[PET-OMat-S (machine-learned potential)] body-centered cubic tin: elastic constant C11 = 28.22 GPa, elastic constant C12 = 38.19 GPa, elastic constant C44 = 8.86 GPa
[LDA] WMoSi4 (space group P2), -3% biaxial strain in the (001) plane (remark: doubtful: it includes the strain energy of another functional's geometry): energy relative to the unstrained cell = 25.60 meV/atom